gaseous hexamethyldisilazane (SiMe3(NHSiMe3)), C atom (bonded to 3 H and Si; one of 6 alike), isolated molecule
functional: r²SCAN+rVV10
d_C-H: 1.09 Å
d_C-Si: 1.87 Å

gaseous tris(isopropylcyclopentadienyl)lanthanum (La(iPrCp)3), C atom (bonded to H, 2 C and La; C-C 1.41 Å, C-La 2.83 Å; one of 6 alike), one molecule in free space
functional: r²SCAN+rVV10
d_C-H: 1.08 Å

Ru(0001), with a quarter layer of O in hcp hollows (2×2), C atom (bonded to 2 H, C and Al; one of 3 alike) of intact adsorbed AlEt3, coverage 0.99 per nm²
functional: r²SCAN+rVV10
d_C-H: 1.10 Å
carbon–carbon bond length: 1.52 Å
d_C-Al: 2.00 Å
z − z(top heavy atom of the adsorbate-free surface): 2.3 Å

β-Si<sub>3</sub>N<sub>4</sub> (0001) with surface densities of 6.0 nm⁻² for NH<sub>2</sub> and 6.0 nm⁻² for NH, C atom (in C5H13O2Si; bonded to 3 H and O; 3.2 Å above the adsorbate-free surface's top heavy atom) of the adsorbed product of the step N-H* + Si(nPr)(OMe)3 → N-Si(nPr)(OMe)2* + MeOH, surface coverage 0.67 nm⁻²
functional: r²SCAN+rVV10
remark: the product may have lower forms
d_C-H: 1.09 Å
d_C-O: 1.42 Å

Si, defect pair of C on a lattice site and an interstitial H atom, C3v-symmetric defect, net charge 0
functional: r2SCAN
C–H bond length at the defect (64-site supercell, single k-point): 1.123 Å
net spin magnetic moment: 1 μ_B

AlN(0001) with 75% F coverage relative to the top-layer Al sites, C atom (in C2H6Al; bonded to 3 H and Al) of reacted AlMe2Cl (split into C2H6Al (on Al and F) and Cl (on Al)), surface coverage 1.00 nm⁻²
functional: r²SCAN+rVV10
remark: the slab has an unscreened polarization field; other products may be lower
d_C-H: 1.09 Å
d_C-Al: 1.90 Å
z − z(top heavy atom of the adsorbate-free surface): 2.7 Å

a-SiO<sub>2</sub> with OH coverage of 4.1 nm⁻², C atom (in a molecule with no bond to the surface; bonded to 2 H, C and S) of intact adsorbed EtSH, surface coverage 0.69 nm⁻²
functional: r²SCAN+rVV10
remark: one small patch, and a learned potential made the glass; the surface is metastable, as it has a lower form
d_C-H: 1.09 Å
carbon–carbon bond length: 1.51 Å
d_C-S: 1.83 Å
z − z(top heavy atom of the adsorbate-free surface): -0.6 Å

hydroxylated α-Al<sub>2</sub>O<sub>3</sub>(0001) surface with 15.3 bridging OH groups per nm², C atom (bonded to 3 H and In; one of 3 alike) of intact adsorbed InMe3, surface coverage 0.73 nm⁻²
functional: r²SCAN+rVV10
d_C-H: 1.09 Å
d_C-In: 2.20 Å
z − z(top heavy atom of the adsorbate-free surface): 2.9 Å

(111)-oriented CoSi<sub>2</sub> with a bare surface ending in the atomic planes Si, Co, Si, C atom (bonded to 3 H and Si; one of 3 alike) of intact adsorbed SiMe3(NMe2), surface coverage 0.91 nm⁻²
functional: r²SCAN+rVV10
d_C-H: 1.09 Å
d_C-Si: 1.86 Å
z − z(top heavy atom of the adsorbate-free surface): 3.3 Å

Mo(110)-(2×1)-O (θ = 1/2, 3-fold hollow sites), C atom (in C2H5; bonded to 2 H and C, and to 2 Mo of the surface) of reacted ZnEt2 (split into C2H5Zn (on Mo) and C2H5 (on Mo)), surface coverage 0.89 nm⁻²
functional: r²SCAN+rVV10
remark: other products may be lower
d_C-H: 1.10 Å
carbon–carbon bond length: 1.53 Å
minimum C–Mo bond distance to the substrate: 2.26 Å
longest adsorbate–surface C–Mo bond: 2.48 Å
z − z(top heavy atom of the adsorbate-free surface): 0.9 Å

clean RuAl(110), C atom (bonded to 3 H and S) of intact adsorbed MeSH, surface coverage 1.00 nm⁻²
functional: r²SCAN+rVV10
remark: at best metastable, as a reacted form is lower
d_C-H: 1.09 Å
d_C-S: 1.83 Å
z − z(top heavy atom of the adsorbate-free surface): 3.3 Å

4H-CSi, defect pair of the C self-interstitial and an interstitial H atom, 4H, q = +1, Cs symmetry
functional: RPBE at r²SCAN's lattice
bond length r(C–H) in the defect centre: 1.103 Å

clean Rh(111) surface, C atom (in C5H5Ru; bonded to H, 2 C and Ru; one of 5 alike) of the adsorbed product of the step RuCp2 → Ru(C5H5)* + C5H5*, surface coverage 1.01 nm⁻²
functional: r²SCAN+rVV10
remark: the product may have lower forms
d_C-H: 1.08 Å
carbon–carbon bond length: 1.43 Å
d_C-Ru: 2.23 Å
z − z(top heavy atom of the adsorbate-free surface): 3.7 Å

a-HfO<sub>2</sub> with OH coverage of 6.7 nm⁻², C atom (bonded to H, O and 2 C) of intact adsorbed iPrOH, surface coverage 0.84 nm⁻²
functional: r²SCAN+rVV10
remark: one small patch, and a learned potential made the glass
d_C-H: 1.10 Å
d_C-O: 1.45 Å
carbon–carbon bond length: 1.51 Å
z − z(top heavy atom of the adsorbate-free surface): -1.1 Å

bare NiSi(010), in the setting Pnma, whose b is the shortest axis, C atom (in C3H10AlN; bonded to 3 H and N; one of 3 alike) of reacted AlH3(NMe3) (split into C3H11AlN (on Ni and Si) and H (on Si)), coverage 0.89 per nm²
functional: r²SCAN+rVV10
remark: the thin slab distorts; the surface is metastable, as it has a lower form; other products may be lower
d_C-H: 1.09 Å
d_C-N: 1.48 Å
z − z(top heavy atom of the adsorbate-free surface): 3.7 Å

Ge(100)-(2×1), with one OH and one H on each dimer, and every OH on the same side of the row, C atom (in C9H24HfN3; bonded to 2 H, N and C; one of 3 alike) of the adsorbed product of the step O-H* + Hf(NEtMe)4 → O-Hf(NEtMe)3* + HNEtMe, coverage 0.78 per nm²
functional: r²SCAN+rVV10
remark: the product may have lower forms
d_C-H: 1.10 Å
d_C-N: 1.45 Å
carbon–carbon bond length: 1.52 Å
z − z(top heavy atom of the adsorbate-free surface): 2.9 Å

bare TiN(100), C atom (bonded to 2 H and 2 C; one of 2 alike) of intact adsorbed 3-hexyne, coverage 0.86 per nm²
functional: r²SCAN+rVV10
remark: a bond of the surface opens
d_C-H: 1.10 Å
shortest C-C bond distance: 1.49 Å
largest bond length d(C–C): 1.53 Å
z − z(top heavy atom of the adsorbate-free surface): 3.3 Å

bare Cu(111), C atom (in C6H6N; bonded to H and 2 C; one of 4 alike) of the adsorbed product of the step aniline → NHPh* + H* (aniline dissociates at a bond to H), coverage 1.14 per nm²
functional: r²SCAN+rVV10
remark: the product may have lower forms
d_C-H: 1.09 Å
shortest C-C bond distance: 1.39 Å
largest bond length d(C–C): 1.41 Å
z − z(top heavy atom of the adsorbate-free surface): 2.8 Å

gaseous (1,3-cyclohexadiene)(methylcyclopentadienyl)iridium (Ir(MeCp)(chd)), C atom (bonded to H, 2 C and Ir; C-C 1.44 Å, C-Ir 2.18 Å; one of 2 alike), isolated molecule
functional: r²SCAN+rVV10
d_C-H: 1.08 Å

clean NiAl(110), C atom (bonded to H, 2 C and Co; one of 5 alike) of intact adsorbed CoCp(CO)2, surface coverage 1.08 nm⁻²
functional: r²SCAN+rVV10
d_C-H: 1.08 Å
carbon–carbon bond length: 1.42 Å
d_C-Co: 2.16 Å
z − z(top heavy atom of the adsorbate-free surface): 3.0 Å

clean MgO(100), C atom (bonded to H and 2 C; one of 5 alike) of intact adsorbed aniline, surface coverage 0.71 nm⁻²
functional: r²SCAN+rVV10
d_C-H: 1.09 Å
carbon–carbon bond length: 1.39 Å
z − z(top heavy atom of the adsorbate-free surface): 3.0 Å